With r2SCAN+rVV10, we obtain for a surface O atom (bonded to Si, and to Si of the adsorbate; 0.3 Å below the adsorbate-free surface's top heavy atom) beside the adsorbed product of the step O-Si(nPr)Cl2* + H → O-SiCl2* + C3H8 (earlier: Si(nPr)Cl3 binds at O-H and loses Cl as HCl) on low-cristobalite SiO2 (101) facet terminated by single silanols at 4.9/nm² (adsorbate coverage of 0.61 per nm²) (remark: the product may have lower forms) an O–Si bond length of 1.63 angstrom and an O(surface)-Si(adsorbate) bond distance of 1.62 angstrom.